Computed values

We ran r²SCAN on the magnesium nickel silicide MgNiSi$_{2}$ (space group Cmcm, no. 63) and found that its net magnetic moment μ is 0.00 μB/atom. We ran r²SCAN on the sodium palladium telluride Na$_{2}$PdTe$_{2}$ (space group C2/m, no. 12) and found that its volumetric mass density is 4.82 g cm⁻³, its ΔE vs. competing phases is 16 meV atom⁻¹ and its cohesive energy per atom is 2.97 eV per atom. When MnSO$_{4}$ (space group I4$_{1}$/amd, no. 141) (double counting: following, kelvin: 600) is calculated with PBEsol+DMFT at 600 K, paramagnetic, the DMFT band gap in the paramagnetic phase is 6.7 eV, the largest long-lived local moment along one axis in paramagnetic DMFT is 4.9 Bohr magnetons and the max. local √⟨m_z²⟩ (DMFT) is 4.90 Bohr magnetons. We ran r²SCAN on DyNbRh$_{6}$ intermetallic (space group Fm$\bar{3}$m, no. 225) and found that its atomic volume is 15.2 A^3/atom. When Lu2ZnZrO6 (space group Cmc21) is calculated with HSE, the net magnetic moment μ is 0.00 μB/atom. We ran r2SCAN+rVV10 on Br<sub>6</sub>Na<sub>3</sub>W (space group R-3, no. 148) and found that its atomic volume is 28.0 A^3/atom. We ran r²SCAN on Li9Cr3N8 (space group Pmm2) and found that its theoretical smallest direct band-gap energy E$_{g}$,dir is 0.31 eV. We ran r²SCAN on La$_{4}$Si$_{2}$Bi (space group I$\bar{4}$2d, no. 122) and found that its volumetric mass density is 6.30 g cm⁻³, its ΔE vs. competing phases is 20 meV atom⁻¹, its cohesive energy per atom is 4.78 eV per atom and its density of states at the Fermi level is 0.83 per eV per atom. When the cobalt platinum germanide CoPt$_{5}$Ge (space group P4/mmm, no. 123) is calculated with GGA-PBE, the atomic volume is 15.8 A^3/atom. We ran r2SCAN+U on Fe4F13 (space group Cm) and found that its atomic volume is 13.1 A^3/atom. When Hg3AsSeBr (space group P3) is calculated with r2SCAN+rVV10, the volumetric mass density is 7.86 g cm⁻³, the ΔE vs. competing phases is 44 meV atom⁻¹ and the cohesive energy per atom is 1.80 eV per atom. We ran r²SCAN on Ca$_{2}$Ag$_{2}$In intermetallic (space group P4/mbm, no. 127) (element: H) and found that its average H binding energy at interstitial sites is 0.20 eV per atom, its volume expansion upon H insertion is 1.6 %, its number of H atoms inserted per formula unit is 2, its energy above the convex hull of competing phases when fully loaded with hydrogen is 158 meV atom⁻¹ and its magnitude of the volume change per added H atom is 1.0 Å³. When the lithium manganese fluoride LiMnF$_{4}$ (space group C2/m, no. 12) is calculated with r²SCAN, the atomic volume is 10.8 A^3/atom. We ran r²SCAN on the chromium niobium tungsten oxide Cr$_{2}$NbWO$_{8}$ (space group Cm, no. 8) and found that its atomic volume is 12.4 A^3/atom. When Na4SiSe2S2 (space group P21212) is calculated with GGA-PBE, the bulk modulus B is 13 GPa. We ran r2SCAN+D4 on Y$_{2}$TeI$_{4}$ (space group P2$_{1}$/m, no. 11) and found that its enthalpy of formation is -1.59 eV per atom.